{"compound": "bixbyite In2O3", "space_group": "Ia-3", "system": "Mg on In's site next to interstitial F, charge -1, spin 1/2, on the In site with 6 O at a mean 2.18 Å, about C1 symmetry, nucleus: F with 2 In at 2.13 to 2.16 Å and 1 O at 2.33 Å, part of the defect, 2.33 Å from the atom with the most spin", "method": "PBEsol on HSE06 geometries", "remark": "a lower, rearranged state exists; in a test radical the isotropic part was over 25% off the all-electron value", "¹⁹F isotropic hfc constant [MHz]": 53.3, "anisotropic hf coupling A_aniso of ¹⁹F (A∥ = A_iso + 2A_aniso) [MHz]": 138}
{"compound": "α-quartz SiO2", "system": "F–Zr complex (F_{O}–Zr_{Si}), charge 0, spin 1/2, about C1 symmetry, nucleus: F with 1 Si at 1.69 Å and 1 Zr at 2.24 Å, part of the defect, 2.24 Å from the atom with the most spin", "method": "HSE06", "remark": "this charge is never the stable one; in a test radical the isotropic part was over 25% off the all-electron value", "¹⁹F isotropic hfc constant [MHz]": 527, "anisotropic hf coupling A_aniso of ¹⁹F (A∥ = A_iso + 2A_aniso) [MHz]": 123}
{"compound": "4H-SiC", "space_group": "P63mc", "system": "F on C's site next to vanadium (V, which isn't a vacancy) on Si's site, 4H polytype, charge 0, spin 1, on the hexagonal site of Si and the quasi-cubic site of C, about Cs symmetry, nucleus: F with 1 Si at 1.65 Å and 1 V at 1.95 Å, part of the defect, 1.95 Å from the atom with the most spin", "method": "r2SCAN on HSE06 geometries", "remark": "rough, as it's sensitive to the k-mesh; in a test radical the isotropic part was over 25% off the all-electron value", "¹⁹F isotropic hfc constant [MHz]": 10.2, "anisotropic hf coupling A_aniso of ¹⁹F (A∥ = A_iso + 2A_aniso) [MHz]": 14.3}
{"compound": "α-Al2O3", "system": "F–La complex (F_{O}–La_{Al}), charge 0, spin 1/2, about C1 symmetry, nucleus: F with 1 Al at 1.75 Å and 1 La at 2.22 Å, part of the defect, 2.72 Å from the atom with the most spin", "method": "HSE06", "remark": "this charge is never the stable one; in a test radical the isotropic part was over 25% off the all-electron value", "¹⁹F isotropic hfc constant [MHz]": 588, "anisotropic hf coupling A_aniso of ¹⁹F (A∥ = A_iso + 2A_aniso) [MHz]": 107}
{"compound": "alpha-quartz GeO2", "system": "F–Si complex (F_{O}–Si_{Ge}), charge 0, spin 1/2, about C1 symmetry, nucleus: F with 1 Si at 1.60 Å, part of the defect, 2.54 Å from the atom with the most spin", "method": "r2SCAN on HSE06 geometries", "remark": "this charge is never the stable one; in a test radical the isotropic part was over 25% off the all-electron value", "¹⁹F isotropic hfc constant [MHz]": 666, "anisotropic hf coupling A_aniso of ¹⁹F (A∥ = A_iso + 2A_aniso) [MHz]": 90.9}
{"compound": "o-HfO2", "space_group": "Pca21", "system": "F–Ti complex (F_{O}–Ti_{Hf}), charge +2, spin 1/2, on the O site with 3 Hf at a mean 2.10 Å, about C1 symmetry, nucleus: F with 2 Hf at 2.10 to 2.22 Å and 1 Ti at 2.47 Å, part of the defect, 2.77 Å from the atom with the most spin", "method": "r2SCAN on HSE06 geometries", "remark": "the electron may be partly the host's own; in a test radical the isotropic part was over 25% off the all-electron value", "¹⁹F isotropic hfc constant [MHz]": -9.24, "anisotropic hf coupling A_aniso of ¹⁹F (A∥ = A_iso + 2A_aniso) [MHz]": 1.25}
{"compound": "monoclinic Ga2O3", "system": "F–vacancy complex (F_{O}–V_{Ga}), charge -1, spin 1/2, on the Ga site with 4 O at a mean 1.84 Å and the O site with 3 Ga at a mean 1.91 Å, about Cs symmetry, nucleus: F with 2 Ga at 1.95 to 1.96 Å, part of the defect, 7.44 Å from the atom with the most spin", "method": "r2SCAN on HSE06 geometries", "remark": "in a test radical the isotropic part was over 25% off the all-electron value", "¹⁹F isotropic hfc constant [MHz]": 0.60, "anisotropic hf coupling A_aniso of ¹⁹F (A∥ = A_iso + 2A_aniso) [MHz]": -0.25}
{"compound": "HfSiO4", "space_group": "I41/amd", "system": "F on O's site next to N on O's site, charge -1, spin 1/2, about Cs symmetry, nucleus: F with 2 Hf at 2.04 to 2.29 Å, part of the defect, 2.57 Å from the atom with the most spin", "method": "r2SCAN on HSE06 geometries", "remark": "this charge is never the stable one; in a test radical the isotropic part was over 25% off the all-electron value", "¹⁹F isotropic hfc constant [MHz]": -4.43, "anisotropic hf coupling A_aniso of ¹⁹F (A∥ = A_iso + 2A_aniso) [MHz]": 0.92}
{"compound": "A-La2O3", "system": "F–Zr complex (F_{O}–Zr_{La}), charge +1, spin 1/2, on the O site with 6 La at a mean 2.73 Å, about C1 symmetry, nucleus: F with 5 La at 2.62 to 2.92 Å and 2 O at 2.95 to 3.00 Å, part of the defect, 3.32 Å from the atom with the most spin", "method": "HSE06", "remark": "in a test radical the isotropic part was over 25% off the all-electron value", "¹⁹F isotropic hfc constant [MHz]": 11.7, "anisotropic hf coupling A_aniso of ¹⁹F (A∥ = A_iso + 2A_aniso) [MHz]": 2.14}
{"compound": "monoclinic ZrO2", "space_group": "P21/c", "system": "F–Nb complex (F_{O}–Nb_{Zr}), charge +1, spin 1/2, on the O site with 3 Zr at a mean 2.09 Å, about C1 symmetry, nucleus: F with 2 Zr at 2.15 to 2.28 Å and 1 Nb at 2.23 Å, part of the defect, 2.23 Å from the atom with the most spin", "method": "r2SCAN on HSE06 geometries", "remark": "in a test radical the isotropic part was over 25% off the all-electron value", "¹⁹F isotropic hfc constant [MHz]": 24.8, "anisotropic hf coupling A_aniso of ¹⁹F (A∥ = A_iso + 2A_aniso) [MHz]": 22.4}